elementary step *SiCl2OC(CH3)(CHC(CH3)(O)) → *SiClOC(CH3)(CHC(CH3)(O)) + *Cl over Ru/Si-terminated RuSi(110) (CsCl type) by RPBE//rev-vdW-DF2 (remark: not checked against measurements) -> reaction energy at infinite separation of the adsorbed species 0.65 eV